Compound & Symmetry & Case & Functional & Calculated bandgap [eV] \\
\hline
Au$_2$PdY$_4$Zn & #166 & with the lattice vectors of Y$_4$PdCu$_2$Zn & HISS+SOC & 0.00 \\